Computed values

The Ag interstitial in α-quartz GeO2 in P3121 was studied in r²SCAN (remark: may include the filling of a band), where its Ag–host binding energy for a single guest atom equals -3.11 eV. The Ag interstitial in Cd14PbTe16 in P-42m was studied in r2SCAN+rVV10 (remark: may include the filling of a band), where its Ag–host binding energy for a single guest atom equals 0.49 eV. Within r²SCAN, the Ag interstitial in AlO12P3W in R-3 (remark: may include the filling of a band) is found to have an Ag–host binding energy for a single guest atom of -0.52 eV. Within r²SCAN, interstitial Ag in Tl2Ba21F48 in Cmmm is found to have an Ag–host binding energy for a single guest atom of 0.28 eV, an effective volume of one added silver atom of -1.1 Å3 and a change in total cell magnetisation on addition of one silver atom of 1 μB. Within r²SCAN, the Ag interstitial in F3Ga in Cmcm (remark: may include the filling of a band) is found to have an Ag–host binding energy for a single guest atom of -2.53 eV. The Ag interstitial in MoO12P3Tl in R-3 was studied in r²SCAN (remark: may include the filling of a band), where its Ag–host binding energy for a single guest atom equals 0.20 eV. Within r2SCAN+rVV10, the Ag interstitial in CdGeIn10Se6Te12 in P1 (remark: may include the filling of a band) is found to have an Ag–host binding energy for a single guest atom of 0.01 eV. The Ag interstitial in ordered Hg0.75Cd0.25Se in Pmn21 was studied in r2SCAN+rVV10, where its Ag–host binding energy for a single guest atom equals -1.14 eV, its effective volume of one added silver atom equals 20.6 Å3 and its change in total cell magnetisation on addition of one silver atom equals 0.00 μB.